First-principles data

Compound	Symmetry	Case	Theory	Electronic density of states near the Fermi level (within about 0.4 eV) [states/eV per atom]	Energy difference ΔE with respect to the unstrained lattice [meV/atom]	Mean biaxial stress (tension positive) [GPa]
C8H8O2Te2	P-1	(001) in-plane biaxial strain of +1%, no out-of-plane cell relaxation	rVV10	0.096	0.160	0.277